Simulation summary

Zr6ZnO in P-1
functional: r2SCAN meta-GGA
absorption of a small sphere in water (400 to 700 nm): 13 μm²/μm³
absorption of a small sphere in water (700 to 1350 nm): 4.4 μm²/μm³